Simulation summary

We ran r²SCAN on ordered MgSe0.125Te0.875 in Fmm2 (+1.5% biaxial strain in the (100) plane) and found that its calculated lowest direct band-gap energy E_dir is 2.761 eV.
We ran HSE06 on Ti2Si5C7 in R3m (-2.25% biaxial strain in the (0001) plane) and found that its calculated lowest direct band-gap energy E_dir is 1.767 eV.
We ran DD-RSH-CAM on CH2ClI in Pna21 and found that its calculated lowest direct band-gap energy E_dir is 6.420 eV.
When LiH3N3C3Se3Cl in R3m is calculated with HSE06+D3, the calculated lowest direct band-gap energy E_dir is 2.396 eV.